[r²SCAN] AgAlGeS4 (#82): bulk modulus B0 = 41 GPa
[HSE] Mo2CrTaN4 (#164): bulk modulus B0 = 351 GPa
[SevenNet-l3i5 (machine-learned potential)] InSbF6 (R-3): bulk modulus B0 = 14 GPa
[GGA-PBEsol] Sr2ZrTaO6 (#225): bulk modulus B0 = 180 GPa
[GGA-PBEsol] LaZnGa (#12): bulk modulus B0 = 63 GPa
[PET-OMat-S (machine-learned potential)] InGa4Sb5 (#44): bulk modulus B0 = 41 GPa
[SevenNet-0 (machine-learned potential)] Hf3TiPd12 (#164): bulk modulus B0 = 172 GPa
[PET-OMat-S (machine-learned potential)] MgCd2SSe2 (Imm2): bulk modulus B0 = 48 GPa
[r2SCAN+D3(BJ)] C18H14N2O2S2 (#14): bulk modulus B0 = 14 GPa
[r²SCAN] CsPdO6Cl (P312): bulk modulus B0 = 64 GPa
[HSE] CaMgZnSi2 (#119), using the CaAgZnSi2 cell parameters: bulk modulus B0 = 80 GPa
[PET-OMAD-S (machine-learned potential)] CdGa4Bi4Se (#160): bulk modulus B0 = 42 GPa
[LDA] BaSrHgPb (#216): bulk modulus B0 = 35 GPa
[LDA] CaSnCl6 (#148): bulk modulus B0 = 36 GPa
[PET-OMAD-S (machine-learned potential)] K2YBiS4 (#10): bulk modulus B0 = 42 GPa
[PET-OMAD-S (machine-learned potential)] Ti4InSiC2 (#187): bulk modulus B0 = 143 GPa
[GGA-PBEsol] Cs2PbZn2S4 (#12): bulk modulus B0 = 31 GPa
[LDA] SrCuSb (#129) (remark: doubtful: differences from other cells or methods may come from unequal k-meshes, smearings or other settings): bulk modulus B0 = 59 GPa
[HSE] TiB (Pnma): bulk modulus B0 = 229 GPa
[GGA-PBEsol] Sn3Sb (#122): bulk modulus B0 = 57 GPa
[EAM (force field)] NiAu5 (P2/m): bulk modulus B0 = 167 GPa
[r²SCAN] La2Y2Ge2O (#139): bulk modulus B0 = 79 GPa
[PET-MAD-S 1.6 (machine-learned potential)] InGa3AlSb5 (#8): bulk modulus B0 = 47 GPa
[SevenNet-0 (machine-learned potential)] CsBe4As2P (#12): bulk modulus B0 = 42 GPa
[GGA-PBEsol] MgSb2O6 (magnesium antimonate) (#113): bulk modulus B0 = 160 GPa
[r²SCAN] BaZrO3 (I4/mcm): bulk modulus B0 = 159 GPa
[PET-OMat-S (machine-learned potential)] Zr3Pt4As4 (#121): bulk modulus B0 = 107 GPa
[r²SCAN] Nb6Pt7 (#166): bulk modulus B0 = 246 GPa
[PET-OMat-S (machine-learned potential)] MnFe2Co4Pt2 (P3m1): bulk modulus B0 = 160 GPa
[GGA-PBEsol] BaHfV2O8 (#164): bulk modulus B0 = 70 GPa
[MACE-MPA-0 (machine-learned potential)] Ge6SnS3Se4 (#8): bulk modulus B0 = 35 GPa
[MACE-MPA-0 (machine-learned potential)] Pt2AgNiSi4 (#6): bulk modulus B0 = 143 GPa